Formula	Symmetry	Case	Theory	Remark	Result	expt.
CaFeO₂	Cmmm	-	DFT (PBE)	not the ground state; doubtful	density of states within about 0.4 eV of the Fermi energy 0.788 states/eV per atom	-
NbCo6Ge3Si3	P6mm	+1.5% shear strain between [0001] and [1-100]	DFT (PBEsol)	-	density of states within about 0.4 eV of the Fermi energy 0.680 states/eV per atom; strain-induced change in total energy 0.943 meV/atom; shear stress τ 1.669 GPa	-
ZrPt₃SSe₇	P3m1	-	r2SCAN+D3(BJ)-ATM	-	density of states within about 0.4 eV of the Fermi energy 0.159 states/eV per atom	-
ZnBi	Pbca	(001)-plane biaxial strain: +1.5%	DFT (PBEsol)	-	density of states within about 0.4 eV of the Fermi energy 0.160 states/eV per atom; strain-induced change in total energy 2.584 meV/atom; avg. in-plane stress (+ = tension) 1.103 GPa	-
Hf2Zr3Se10	C2/m	+1.5% uniaxial strain along [010], other dimensions held	DFT (PBE)	doubtful	density of states within about 0.4 eV of the Fermi energy 0.332 states/eV per atom	-
cubic PdSe₂	-	-	r2SCAN+rVV10	-	density of states within about 0.4 eV of the Fermi energy 0.548 states/eV per atom	-
hexagonal FeGe	-	magnetic moments reversed on every other (0001) plane	DFT (PBEsol)	-	density of states within about 0.4 eV of the Fermi energy 0.804 states/eV per atom; largest local spin magnetic moment μ_spin 1.471 μB	FeGe (hexagonal, P6/mmm): ordered moment = 1.7 μB (for Fe, neutron diffraction)
PdIr₂GeSi₂	P4mm	at 4 GPa	DFT (PBE)	-	density of states within about 0.4 eV of the Fermi energy 0.495 states/eV per atom	-
TaC	P6₃mc	-	RPBE	-	density of states within about 0.4 eV of the Fermi energy 0.374 states/eV per atom	-
Sr2Cu3InO7	Pmmm	-	DFT (PBE)	-	density of states within about 0.4 eV of the Fermi energy 0.264 states/eV per atom	-
Ag5CuSn6	P-3m1	-	DFT-LDA	-	density of states within about 0.4 eV of the Fermi energy 0.338 states/eV per atom	-
MgAl	R-3m	-	AM05	-	density of states within about 0.4 eV of the Fermi energy 0.416 states/eV per atom	-